Simulation summary

Sc4GaS2 in Cmcm was studied in r²SCAN, where its rigidity modulus equals 49 GPa and its Young's modulus (Y) equals 125 GPa.